Simulation summary

formula, theory, remark, result
amorphous Ge25Sn12Te63, r2SCAN with HSE06's shift, "a learned potential made the glass; this method failed a lab check: Tauc gap, between like materials", theoretical E_Tauc 0.278 eV
Ta₂O₅-ZrO₂-TiO₂ glass (molar ratio 56.2:31.2:12.5), r2SCAN with HSE06's shift, a learned potential made the glass, theoretical E_Tauc 4.56 eV; optical constant n at 633 nm 2.145